At the r2SCAN level, the (001) surface of TlO4Br (Pnma) (11.4 Å film) shows a CBM depth below vacuum of 4.15 eV.
At the HSE06 level, the (1 0 0) face of ZrS$_2$ (P2$_1$/m) (19.2 Å film) shows a CBM depth below vacuum of 4.62 eV.
At the HSE06 level, the (1 1 0) face of Rb$_2$PdF$_3$Br (Amm2) (7.2 Å film) (remark: doubtful: the cells may differ in a second way, such as a distortion that only some of them made, so their differences needn't come from the stated change) shows a CBM depth below vacuum of 2.42 eV.
At the HSE06 level, the (0 1 0) face of Cd$_2$HgZn$_2$S$_5$ (Cm) (6.0 Å film) shows a CBM depth below vacuum of 3.76 eV.
At the PBEsol level, a (100) film of RbCaSb (about 11 Å thick, with Ba for the outermost Ca) shows a CBM depth below vacuum of 1.75 eV.
At the HSE06+D3 level, a sheet of BiSe$_2$ (C2/m) (1 layer) shows a CBM depth below vacuum of 4.02 eV.
According to r2SCAN, the (001) surface of Ba2HfO4 (I4/mmm) (6.7 Å film) (remark: doubtful: the cell, or its vacuum, may be too small for this result) has a CBM depth below vacuum of 0.69 eV.
At the r2SCAN level, a (110) film of WTiO$_4$ (about 7 Å thick ({100} on the underlying tetragonal axes), with Se for the outermost O) shows a CBM depth below vacuum of 5.16 eV.
According to r2SCAN, the (1 1 0) face of B$_2$CS (I$\bar{4}$2d) (10.2 Å film) has a CBM depth below vacuum of 4.33 eV.
According to r2SCAN, the (0 0 1) face of YWN$_3$ (C2/c) (5.8 Å film) has a CBM depth below vacuum of 3.42 eV.
According to AM05, the (1 0 0) face of Ba$_2$NiB$_2$O$_6$ (C2/m) (12.3 Å film) has a CBM depth below vacuum of 2.65 eV.
At the r2SCAN level, the (1 0 0) face of Ca$_3$Ag$_2$F$_8$ (P2/m) (13.3 Å film) shows a CBM depth below vacuum of 3.40 eV.
According to PBEsol, the (1 0 0) face of Cu$_2$InAlSe$_4$ (I$\bar{4}$2m) (11.3 Å film) has a CBM depth below vacuum of 4.20 eV.
At the PBEsol+D3(BJ) level, the (100) surface of NaAgIn2Te4 (I-42m) (12.8 Å film) shows a CBM depth below vacuum of 4.21 eV.
According to HSE06, a (110) film of Rb2TeO2F4 (about 10 Å thick ({10-10} on the underlying hexagonal axes), with K for the outermost Rb) has a CBM depth below vacuum of 2.49 eV.
According to SG4, a sheet of BiSbSeTe$_2$ (Cm) (2 layers) (remark: doubtful) has a CBM depth below vacuum of 4.47 eV.
At the HSE06+D3 level, a sheet of ZrSn$_3$S$_7$Se (Pm) (1 layer) shows a CBM depth below vacuum of 5.58 eV.
At the MS-PBEl level, the (11$\bar{2}$0) face of BaMgBiH (P3m1) (12.0 Å film) shows a CBM depth below vacuum of 2.69 eV.
According to r2SCAN, an isolated sheet of TaGaOCl4 (C2) (thickness of 3 layers) has a CBM depth below vacuum of 5.11 eV.
At the vdW-DF-cx level, a sheet of SiSTe (P21/c) (2 layers) shows a CBM depth below vacuum of 3.31 eV.
At the rMS-RPBEl level, the (0 1 0) face of In$_3$SbS$_6$ (P2$_1$/m) (7.7 Å film) shows a CBM depth below vacuum of 3.96 eV.
At the HISS level, the (11$\bar{2}$0) face of CsGaBiH (P3m1) (6.8 Å film) shows a CBM depth below vacuum of 2.34 eV.
At the r²SCAN+rVV10 level, a sheet of MgSnO2 (Pmm2) (1 layer) (remark: doubtful) shows a CBM depth below vacuum of 1.99 eV.
At the LDA level, the (1 0 0) face of Sc$_2$Se$_3$ (P2$_1$/m) (13.0 Å film) shows a CBM depth below vacuum of 5.72 eV.
According to r2SCAN, the (1 0 0) face of AlBP$_2$ (Pmn2$_1$) (5.2 Å film) has a CBM depth below vacuum of 4.81 eV.
At the PBEsol level, the (1 0 0) face of MgMnBi$_2$S$_4$Br$_2$ (C2/m) (12.5 Å film) (remark: not the ground state) shows a CBM depth below vacuum of 3.91 eV.
According to HISS, the (0 1 0) face of TlHgCl$_3$ (Pnma) (8.6 Å film) has a CBM depth below vacuum of 3.21 eV.
At the HSE06 level, the (100) surface of AgGaTe2 (P21/c) (7.6 Å film) shows a CBM depth below vacuum of 3.19 eV.
According to PBEsol, the (1 0 0) face of GaB$_2$As$_2$Sb (Imm2) (3.5 Å film) has a CBM depth below vacuum of 3.92 eV.
According to TASK, the (11$\bar{2}$0) face of MgPb$_4$S$_2$Se$_3$ (R3m) (6.2 Å film) (remark: doubtful: the cells may differ in a second way, such as a distortion that only some of them made, so their differences needn't come from the stated change) has a CBM depth below vacuum of 3.17 eV.
According to rev-vdW-DF2, a sheet of WMoS3Se (P2/m) (1 layer) (remark: doubtful) has a CBM depth below vacuum of 3.97 eV.
At the sX-LDA level, an ordered Cs1.5Rb0.5KSb(11-20) slab (P3m1) (12.3 Å thick layer) (remark: doubtful) shows a CBM depth below vacuum of 2.19 eV.